H2CdO2 (space group Cm, No. 8) / G0W0+BSE / n(589 nm) with excitonic effects 1.907; vs experiment: H2CdO2 (P-3m1): refractive index 1.802 (at 589 nm, middle principal value)
Ge2N2O (space group Cmc21), -2% uniaxial strain along [010] / r²SCAN / minimum optical phonon frequency ω_min at the Γ point (imaginary modes negative) 143.3 1/cm / ε∞ (isotropic average) 3.854 / n∞ (orientational average) 1.963; vs experiment: Ge2N2O (phase not stated): refractive index 1.8 (film, GeO2 layer nitrided by long ammonia anneal)
MgFeO2 (space group P4/mmm, No. 123) / PBEsol / speed of sound (longitudinal, polycrystalline) 7.583 km/s / S-wave velocity of the polycrystalline material 4.101 km/s / θD^el 643.1 K
WRuCoIr (space group Pmmm) / PBEsol / volume 13.2 Å3/atom
CaTlSbBr2Cl4 (space group C2) / PET-MAD-S 1.6 (machine-learned potential) / heat of formation -1.57 eV per atom
NbOIBr (space group P1, No. 1) / r2SCAN+D3(BJ) / theoretical density 5.125 g cm⁻³ / average nearest-neighbor distance 2.277 Å / unit-cell parameter a 3.890 Å / lattice parameter b 7.253 Å / cell parameter along the c axis 7.702 Å / mean nearest-neighbour (NN) distance of bromine for a coordination number of 2 2.641 Å
InGa2Te2Se (space group Cm) / r2SCAN+rVV10 / volume 30.6 Å3/atom
MoWAl (space group Fmm2) / PBEsol (remark: without LO-TO splitting) / highest-frequency Γ mode without LO–TO splitting 345 1/cm
HfIr (space group P4/mmm), on the lattice of NbIr / r²SCAN (remark: without LO-TO splitting) / highest-frequency Γ mode without LO–TO splitting 162 1/cm
Pb5S2Se2Te (space group R3m, No. 160) / LDA / heat of formation -0.52 eV per atom
Zr6CN5 (space group P-3m1) / LDA / volume 11.8 Å3/atom
CaCuP (space group P63/mmc, No. 194) / PBEsol (remark: without LO-TO splitting) / highest-frequency Γ mode without LO–TO splitting 311 1/cm
Zr2SnS5Se (space group P3m1) / r2SCAN+D3(BJ) / harmonic mean of the directional hole effective masses 0.344 m₀
Pd4CuGaAs (space group P4/mmm) / PBEsol / volume 14.7 Å3/atom
HfNiSi (space group I4/mmm, No. 139) / TM (remark: doubtful: it includes the strain energy of another functional's geometry) / heat of formation -0.91 eV per atom
CoCuAl2 (space group Imm2, No. 44) / HSE12s (remark: doubtful: it relaxed to a cell whose proportions differ from the given one's by over 8%) / volume 12.2 Å3/atom